When solid W(C5Me5)(CH2SiMe3)O2 (CH2SiMe3 has SMILES C[Si](C)(C)[CH2-]) (molecular crystal, space group Pnma, Z = 4) is calculated with r2SCAN-D4//rev-vdW-DF2 (remark: the same calculation in rev-vdW-DF2 missed its lab check on differences between like compounds), the static sublimation energy (no vibrations) is 115.6 kJ/mol, the sublimation enthalpy at 298 K (estimated as the static energy minus 2RT) is 110.7 kJ/mol and the D4 dispersion part of the static sublimation energy is 71.3 kJ/mol. We ran r2SCAN+rVV10//rev-vdW-DF2 on the sublimation 1/2 Zn2(C6H12NS2)4(s) → ZnC12H24N2S4(g) (C6H12NS2 has SMILES CCN(C(=S)[S-])C(C)C) (molecular crystal, space group P21/c, Z = 2 in the primitive cell) (remark: the same calculation in rev-vdW-DF2 missed its lab check on differences between like compounds) and found that its static sublimation energy (no vibrations) is 167.5 kJ/mol and its sublimation enthalpy at 298 K is 164.9 kJ/mol. We ran PBE0-D4//rev-vdW-DF2 on solid Y(C11H20NO2)3 (C11H20NO2 has SMILES COCCN=C(C)C=C([O-])C(C)(C)C) (molecular crystal, space group P$\bar{1}$, Z = 2 in the primitive cell, hypothetical structure based on the Er analogue) (remark: the same calculation in rev-vdW-DF2 missed its lab check on differences between like compounds) and found that its static sublimation energy (no vibrations) is 146.3 kJ/mol, its sublimation enthalpy at 298 K (estimated as the static energy minus 2RT) is 141.3 kJ/mol and its D4 dispersion part of the static sublimation energy is 186.1 kJ/mol. We ran r2SCAN-D4//rev-vdW-DF2 on the solid [Cr(acac)3] complex (molecular crystal, space group P21/c, Z = 4 in the primitive cell) (remark: the same calculation in rev-vdW-DF2 missed its lab check on differences between like compounds) and found that its static sublimation energy (no vibrations) is 136.0 kJ/mol, its sublimation enthalpy at 298 K is 131.0 kJ/mol and its D4 dispersion part of the static sublimation energy is 82.2 kJ/mol. We ran PBE0-D4//rev-vdW-DF2 on solid Mo(C5H4tBu)2Br2 (molecular lattice, space group P21212, primitive-cell Z = 2) (remark: the same calculation in rev-vdW-DF2 missed its lab check on differences between like compounds) and found that its static sublimation energy (no vibrations) is 140.5 kJ/mol, its sublimation enthalpy at 298 K is 135.8 kJ/mol and its D4 dispersion part of the static sublimation energy is 124.7 kJ/mol. When solid Rh(C13H19)(cod) (C13H19 has SMILES C=C(C)[CH-]C1=CCC2CC1C2(C)C) (molecular crystal, space group P21, 4 formula units per primitive cell, hypothetical packing copied from the Ir analogue) is calculated with r2SCAN+rVV10//rev-vdW-DF2 (remark: the same calculation in rev-vdW-DF2 missed its lab check on differences between like compounds), the static sublimation energy (no vibrations) is 125.8 kJ/mol and the sublimation enthalpy at 298 K (estimated as the static energy minus 2RT) is 120.9 kJ/mol. We ran r2SCAN-D4//rev-vdW-DF2 on solid C2H8OSi (SMILES COC[SiH3]) (molecular crystal, space group Pna21, 8 formula units per primitive cell) (remark: the same calculation in rev-vdW-DF2 missed its lab check on differences between like compounds) and found that its static sublimation energy (no vibrations) is 45.0 kJ/mol, its sublimation enthalpy at 298 K (estimated as the static energy minus 2RT) is 40.0 kJ/mol and its D4 dispersion part of the static sublimation energy is 23.8 kJ/mol. We ran r2SCAN+rVV10//rev-vdW-DF2 on the sublimation 1/2 Ga2(tBu)4(C2H4N)2(s) → GaC10H22N(g) (C2H4N has SMILES [CH-]=NC) (molecular crystal, space group P21/c, Z = 2 in the primitive cell) (remark: the same calculation in rev-vdW-DF2 missed its lab check on differences between like compounds) and found that its static sublimation energy (no vibrations) is 195.9 kJ/mol and its sublimation enthalpy at 298 K (estimated as the static energy minus 2RT) is 190.9 kJ/mol. When solid Hf(C5H4tBu)2Cl2 (molecular crystal, space group P21, 2 formula units per primitive cell, hypothetical packing copied from the Ti analogue) is calculated with r2SCAN+rVV10//rev-vdW-DF2 (remark: the same calculation in rev-vdW-DF2 missed its lab check on differences between like compounds), the static sublimation energy (no vibrations) is 143.2 kJ/mol and the sublimation enthalpy at 298 K (estimated as the static energy minus 2RT) is 138.3 kJ/mol. When solid Ga(iPr-guan)3 (molecular crystal, space group P-1, 2 formula units per primitive cell, hypothetical packing copied from the In analogue) is calculated with r2SCAN+rVV10//rev-vdW-DF2 (remark: the same calculation in rev-vdW-DF2 missed its lab check on differences between like compounds), the static sublimation energy (no vibrations) is 158.1 kJ/mol and the sublimation enthalpy at 298 K (estimated as the static energy minus 2RT) is 153.2 kJ/mol. When the sublimation 1/2 Zn2(C5H11N2)4(s) → ZnC10H22N4(g) (C5H11N2 has SMILES C=C(C)[N-]N(C)C) (molecular crystal, space group P21, 2 formula units per primitive cell) is calculated with r2SCAN+rVV10//rev-vdW-DF2 (remark: the same calculation in rev-vdW-DF2 missed its lab check on differences between like compounds), the static sublimation energy (no vibrations) is 162.6 kJ/mol and the sublimation enthalpy at 298 K (estimated as the static energy minus 2RT) is 157.7 kJ/mol. We ran PBE0-D4//rev-vdW-DF2 on solid Co(C8H8)(C5H5) (C8H8 has SMILES C1=CC=CC=CC=C1) (molecular crystal, space group P21/c, 4 formula units per primitive cell) (remark: the same calculation in rev-vdW-DF2 missed its lab check on differences between like compounds) and found that its static sublimation energy (no vibrations) is 88.4 kJ/mol, its sublimation enthalpy at 298 K (estimated as the static energy minus 2RT) is 83.5 kJ/mol and its D4 dispersion part of the static sublimation energy is 95.1 kJ/mol. When solid Ru(C5F5)(C5H5) (C5F5 has SMILES Fc1c(F)c(F)[c-](F)c1F) (molecular crystal, space group P21/m, 2 formula units per primitive cell, hypothetical packing copied from the Fe analogue) is calculated with PBE0-D4//rev-vdW-DF2 (remark: the same calculation in rev-vdW-DF2 missed its lab check on differences between like compounds), the static sublimation energy (no vibrations) is 71.7 kJ/mol, the sublimation enthalpy at 298 K is 66.1 kJ/mol and the D4 dispersion part of the static sublimation energy is 76.2 kJ/mol. We ran rev-vdW-DF2 on solid Mg(C2H12B2N)2(thf) (C2H12B2N has SMILES [BH3-][N+]([BH3-])(C)C) (molecular crystal, space group Cc, 2 formula units per primitive cell) (remark: this method missed its lab check on differences between like compounds; this functional's sublimation energies depend on the pseudopotentials) and found that its static sublimation energy (no vibrations) is 124.2 kJ/mol, its sublimation enthalpy at 298 K (estimated as the static energy minus 2RT) is 119.2 kJ/mol, its energy to separate the crystal into unrelaxed molecules is 130.2 kJ/mol and its energy change of a free molecule on relaxing from its shape in the crystal is -6.1 kJ/mol. We ran PBE0-D4//rev-vdW-DF2 on the sublimation Zn(C4H7O2)2(s) → Zn(C4H7O2)2(g) (C4H7O2 has SMILES CC(C)C(=O)[O-]) (chain structure, space group P21, 4 formula units per primitive cell) (remark: the same calculation in rev-vdW-DF2 missed its lab check on differences between like compounds; the volume may be wrong, to judge by measurements) and found that its static sublimation energy (no vibrations) is 190.4 kJ/mol, its sublimation enthalpy at 298 K (estimated as the static energy minus 2RT) is 185.5 kJ/mol and its D4 dispersion part of the static sublimation energy is 89.8 kJ/mol. When the sublimation Ga2(C3H7S)6(s) → Ga2(C3H7S)6(g) (C3H7S has SMILES CC(C)[S-]) (molecular crystal, space group P-1, 1 formula unit per primitive cell, hypothetical packing copied from the Al analogue, an ordered model of a disordered crystal) is calculated with r2SCAN+rVV10//rev-vdW-DF2 (remark: the same calculation in rev-vdW-DF2 missed its lab check on differences between like compounds), the static sublimation energy (no vibrations) is 162.7 kJ/mol and the sublimation enthalpy at 298 K (estimated as the static energy minus 2RT) is 157.7 kJ/mol.